First-principles data

- Zr30BeIn4Bi18N in P31m, #157: PBEsol D_calc 9.80 g/cm³, energy relative to the most stable decomposition products 26 meV atom⁻¹, electronic density of states at the Fermi level N(EF) 0.50 per eV per atom
- trigonal IrTe2: r2SCAN D_calc 9.88 g/cm³, energy relative to the most stable decomposition products 37 meV atom⁻¹, cohesive energy 4.20 eV atom⁻¹, electronic density of states at the Fermi level N(EF) 0.60 per eV per atom [expt.: density 10.3 g/cm³ (X-ray density)]
- Zr2FeSi2 in C2/m: r2SCAN D_calc 6.00 g/cm³, energy relative to the most stable decomposition products 12 meV atom⁻¹, cohesive energy 5.88 eV atom⁻¹, electronic density of states at the Fermi level N(EF) 0.45 per eV per atom
- CdPd2Te6 in C2/m, #12: r²SCAN+rVV10 D_calc 7.76 g/cm³, energy relative to the most stable decomposition products 59 meV atom⁻¹, cohesive energy 3.09 eV atom⁻¹, electronic density of states at the Fermi level N(EF) 0.38 per eV per atom
- Ba3PbSn4O12 in P4mm, #99: r2SCAN D_calc 7.62 g/cm³, energy relative to the most stable decomposition products 22 meV atom⁻¹, cohesive energy 5.04 eV atom⁻¹
- HoPdSb in P63mc, #186: r2SCAN D_calc 9.82 g/cm³, energy relative to the most stable decomposition products 67 meV atom⁻¹, electronic density of states at the Fermi level N(EF) 0.08 per eV per atom
- Ti3AlSnB3 in P-6m2, #187: r2SCAN D_calc 5.09 g/cm³, energy relative to the most stable decomposition products 71 meV atom⁻¹, cohesive energy 5.67 eV atom⁻¹, electronic density of states at the Fermi level N(EF) 0.27 per eV per atom
- CaB5C2N2H3 in Cmc21: r2SCAN D_calc 2.13 g/cm³, energy relative to the most stable decomposition products 82 meV atom⁻¹, cohesive energy 5.59 eV atom⁻¹
- LaAuO in P4/nmm, #129: r2SCAN D_calc 9.42 g/cm³, energy relative to the most stable decomposition products -14 meV atom⁻¹, cohesive energy 5.80 eV atom⁻¹
- KTa3W2Ru4As2 in P4/mmm, #123: r²SCAN+rVV10 D_calc 12.43 g/cm³, energy relative to the most stable decomposition products 236 meV atom⁻¹, cohesive energy 6.47 eV atom⁻¹, electronic density of states at the Fermi level N(EF) 0.61 per eV per atom
- RbIrSe2 in R-3m, #166: r²SCAN+rVV10 D_calc 7.62 g/cm³, energy relative to the most stable decomposition products -6 meV atom⁻¹, cohesive energy 4.17 eV atom⁻¹
- AgRh2Te4 in C2/m, #12: r²SCAN+rVV10 D_calc 8.29 g/cm³, energy relative to the most stable decomposition products 67 meV atom⁻¹, cohesive energy 3.89 eV atom⁻¹, electronic density of states at the Fermi level N(EF) 0.15 per eV per atom